Q: What does r²SCAN+rVV10 give for single Co atom on freestanding GaS monolayer with one S vacancy in the top S layer (at the saddle point for penetration through the sheet)?
A: The energy required to deform the sheet is 0.93 eV.

Q: What does r²SCAN+rVV10 give for one S atom on free-standing monolayer h-BN with a divacancy (at the penetration transition state) (remark: bonds of the sheet break open; the top is no saddle, but the path's highest minimum)?
A: The host-sheet strain energy E_strain is 1.51 eV and the net spin magnetic moment μs is 0.00 Bohr magnetons.